First-principles data

With ωB97M-V//r²SCAN+rVV10, we obtain for the reaction AlMe2* → AlMe* + Me* (further dissociation; following AlMe3 → AlMe2* + Me*; the grafted Al is bonded to two O of the surface) on bare amorphous InGaZnO4 (1.16 nm² cell) (remark: not checked against measurements; one patch of a glass that a learned potential made) an activation barrier of 0.33 eV and a reverse barrier of 0.89 eV.